Computed values

## VMo [Pm-3m]
LDA (VWN) results
density of states within about 0.4 eV of the Fermi level: 0.870 states/eV per atom

## Sn$_2$SeTe [Pmc2$_1$, orthorhombic]
optB88-vdW results
volume: 32 Å³/atom